LAK on r²SCAN geometries gives an O atom (neighbours Ga at 1.86 Å (which has 4 O), In at 2.10 Å (3 O), In at 2.19 Å (6 O); 2.96 Å from the defect) at an O vacancy holding one H (charge 0; as H on metal; the missing O was bonded to 2 In and 1 Zn; nearest metals Zn at 1.7 Å, In at 2.3 Å, In at 2.4 Å, Ga at 3.2 Å and Ga at 3.7 Å) in reduced-density amorphous InGaZnO4 (ρ = 4.75 g cm⁻³) (remark: not checked against measurements; a learned potential made the glass; this form is never the stable one in HSE06) a ¹⁷O isotropic hyperfine coupling constant of -80.0 MHz, a ¹⁷O hyperfine principal value (smallest in magnitude) of -70.8 MHz, an oxygen-17 principal hyperfine parameter A of intermediate magnitude of -71.2 MHz and a largest-magnitude principal component of the oxygen-17 hyperfine interaction of -98.1 MHz.